Computed values

At the Boltzmann equation in r²SCAN+rVV10 level, Al1 Cu2 Ga1 Se4 [I-4, No. 82] shows an off-diagonal fraction κ_OD/κ_L at room temperature (BTE, r2SCAN) of 1.00 %, a highest-to-lowest directional ratio of lattice thermal conductivity κ_l at room temperature obtained by solving the BTE with r2SCAN force constants of 1.04, a lattice contribution to the thermal conductivity along the least conducting axis at room temperature, calculated by solving the BTE with the r²SCAN functional of 7.30 W/(m K), a mean relative phonon linewidth at room temperature (BTE, r2SCAN) of 1.60 % and an average lattice thermal conductivity at room temperature from the Boltzmann transport equation with r2SCAN of 7.49 W/(m K).